Calculated properties

According to DFT-HSE06, the F_i–As_N pair in hexagonal GaN (charge 0, spin 1/2, about Cs symmetry, nucleus: As with 1 F at 2.15 Å and 4 Ga at 2.30 to 2.40 Å, part of the defect and with the most spin) (remark: this charge is never the stable one; the isotropic part lacks core polarization; in a test radical the isotropic part was over 25% off the all-electron value) has a smallest-magnitude principal value of the ⁷⁵As hyperfine tensor of -118 MHz, a ⁷⁵As principal hyperfine coupling constant of intermediate magnitude of -124 MHz and a ⁷⁵As A-tensor principal value A3 (ordered by increasing magnitude) of 395 MHz.